formula  space group  theory  result
orthorhombic Ca₃Al₂Si₂  Immm  DFT-r2SCAN  electric field gradient V_zz at Al 1.41 ×10²¹ V/m²; quadrupole asymmetry parameter for aluminum 0.86; magnitude of e²qQ/h at the Al site 4.99 MHz; highest-frequency Al NQR line 1.35 MHz; electric field gradient V_zz at Si -0.25 ×10²¹ V/m²; quadrupole asymmetry parameter for silicon 0.87
orthorhombic Sc₂Ni₂Si  Immm  DFT-r2SCAN  electric field gradient V_zz at Sc 2.22 ×10²¹ V/m²; quadrupole asymmetry parameter for scandium 0.90; magnitude of e²qQ/h at the Sc site 11.8 MHz; highest-frequency Sc NQR line 2.31 MHz; electric field gradient V_zz at Ni 5.05 ×10²¹ V/m²; quadrupole asymmetry parameter for nickel 0.02
tetragonal CaZrCo₄P₄  P4/mmm  DFT-r2SCAN  reflectance (λ = 450 nm) 45 %; reflectance (λ = 550 nm) 44 %; reflectance (λ = 633 nm) 48 %; reflectance (λ = 650 nm) 49 %
triclinic Cd₂MnPaO₆  P1̄  r2SCAN+U shifted to the HSE06 gap  refractive index at 589 nm for light polarized at 62° to a 2.08; refractive index at 21° from [001] at a wavelength of 589 nm 2.18; refractive index at 589 nm for light polarized at 31° to a 2.22
monoclinic Ba₅GaBr₅  C2/m  r2SCAN+rVV10  Ba-5d N(E_F) per eV per Ba atom 0.34; Ga-4s N(E_F) per eV per Ga atom 0.004; Ga-4p N(E_F) per eV per Ga atom 0.52; Br-4p N(E_F) per eV per Br atom 0.010
rhombohedral Er₂Rh₃Ge  R3̄m  DFT-r2SCAN  plasma energy ħω_p 4.44 eV; rms Fermi velocity ⟨v_F²⟩^(1/2) 5.01 ×10⁵ m/s; ρ_0λ product 13.4 ×10⁻¹⁶ Ω m²; minimum plasma frequency 3.47 eV; ħω_p (max) 5.92 eV; product of resistivity and electron mean free path along the most favourable axis 7.75 ×10⁻¹⁶ Ω m²
monoclinic TlRhO₂  P2₁/m  r2SCAN+rVV10  CBM effective mass 0.35 mₑ
rhombohedral ZrV(PO₄)₃  R3c  DFT-HSE06  calculated minimum direct band gap 2.61 eV; calculated band gap in the presence of spin-orbit coupling 2.60 eV